Simulation summary

Li2SiSe3 [Imm2] by SevenNet-l3i5 (machine-learned potential) => average volume per atom 23.4 Å³ per atom